{"formula": "a-AlOF", "case": "reaction Al* + F* + Si(CH3)3(OCH3)(g) → Al(OCH3)* + SiF(CH3)3(g) at a top Al atom (originally bonded to 4 F and 2 O), 1.39 nm² supercell with the surface rebuilt", "xc": "rev-vdW-DF2//r2SCAN+rVV10", "remark": "not checked against measurements; one site of one small amorphous model", "ligand-uptake reaction energy [eV]": -0.45}
{"formula": "La on Al's site in a stack of amorphous Al2O3 between Mo(110) electrodes", "case": "5.6 Å from the electrode's outer plane at interface 1, in the amorphous Al2O3, at a site bonded to 4 O, 8.9×10¹³ per cm²", "xc": "HSE06 hybrid DFT", "remark": "one site in one model", "defect-induced gain in Bader electrons of the electrode": -0.17, "shortest bond distance from the La atom, to a neighboring O [Å]": 2.3, "Bader charge on La [e]": 2.18}
{"formula": "Si0.5Ge0.5(100)-p(2×2) (bare surface, buckled dimers)", "case": "reaction SiCl4 → SiCl3* + Cl*, 1.22 nm² periodic slab, gas held at 10 Pa", "xc": "transition-state theory on optB88-vdW//r2SCAN+rVV10", "remark": "r2SCAN+rVV10 missed its lab check on sticking probabilities; a by-product's leaving isn't counted; a lower path may exist; one random arrangement of the alloy; the saddle covers only part of the step; with estimated vibrations", "log10 of the net rate per site in s⁻¹ at 150 °C, ignoring competing reactions": 1.1, "log10 of the net rate per site in s⁻¹ at 250 °C, ignoring competing reactions": 1.1, "log10 of the net rate per site in s⁻¹ at 350 °C, ignoring competing reactions": 1.1, "log10 of the net rate per site in s⁻¹ at 450 °C, ignoring competing reactions": 0.7}
{"formula": "germanium-doped Hf0.5Zr0.5O2 in the polar Pca2_1 phase, Ge on 6.25% of cation sites", "case": "Hf15Zr15Ge2O64 SQS (one configuration), (111) film, in-plane strain -2% biaxial, single domain, long axis labelled 1, polarization axis labelled 3 with its sense taken from the fluorite parent", "xc": "r2SCAN meta-GGA", "remark": "not checked against measurements", "effective d33 of a film clamped by its substrate, along the film normal [pm/V]": -12.85}
{"formula": "TiN (100), bare", "case": "reaction WOCl4 → WOCl3* + Cl*, 1.16 nm² supercell", "xc": "r2SCAN+rVV10", "remark": "this method missed its lab check on barriers", "ETS − EIS, with the adsorbed state as initial state (IS) [eV]": 0.72, "apparent activation energy relative to the separated reactants [eV]": -4.38}
{"formula": "Ru", "sg": "Fm-3m", "case": "W_Ru at the (111) CTB", "xc": "r2SCAN meta-GGA", "remark": "not checked against measurements; the reference site may not be converged", "segregation energy at the site closest to the fault plane (negative = bound) [eV]": -0.037, "segregation energy at the lowest-energy site near the fault (negative = bound) [eV]": -0.046}
{"formula": "initially bare Al(100), after adsorbing 6.3 F per nm²", "case": "1.27 nm² cell", "xc": "r2SCAN+rVV10", "remark": "a rebuilt layer, which a real surface needn't reach; this method missed its lab check on level shifts", "work function (WF) [eV]": 5.28, "work function change upon surface modification [eV]": 0.86}
{"formula": "gas-phase reaction RuO4 + SiH3OH → RuO3(OSiH3)(OH)", "case": "second reactant: a molecular model of a lone silanol, in its smallest model; surface modeled: silica", "xc": "CCSD(T)//ωB97X-D3(BJ)", "remark": "not checked against measurements; a species has a lower, rearranged form", "enthalpy of reaction at 298 K [kJ/mol]": 92.3}
{"formula": "β-Si3N4", "case": "Pd(Si), total magnetization (μB): 2 for q = -2, 1 for q = -3", "xc": "r2SCAN meta-GGA", "remark": "other motions may carry the capture; one vibration describes it poorly; such barriers missed their lab check, and real ones can be far lower", "Marcus barrier for electron capture in charge state -2 [eV]": 0.03}
{"formula": "electron-impact ion-pair formation from gas-phase InFI2 giving InI2⁺ and F⁻", "xc": "PBE0-D3(BJ)//ωB97X-D3(BJ)", "remark": "not checked against measurements", "thermodynamic threshold (T = 0 K) [eV]": 8.46}
{"formula": "wurtzite GaN in which Mg replaces 12.5% of the cations and 4.17% of the N sites are left vacant for charge compensation", "case": "cell and ions relaxed to zero stress, one Ga42Mg6N46 SQS cell, single ferroelectric domain", "xc": "r2SCAN+rVV10", "remark": "this method missed its lab check", "d33 piezoelectric coefficient [pm/V]": 4.5, "d31 piezoelectric coefficient [pm/V]": -2.2, "d15 piezoelectric coefficient [pm/V]": -4.3, "d33,f with in-plane substrate clamping, along c [pm/V]": 3.25}
{"formula": "tetragonal GeO2", "case": "Ni(Ge), lowest-energy configuration for each charge state", "xc": "HSE06 hybrid DFT", "remark": "not checked against measurements", "V_rel (q = -2, EF = VBM) [Å^3]": 6.6, "relaxation volume in charge state -2 with the Fermi level at the conduction band minimum [Å^3]": -10.3}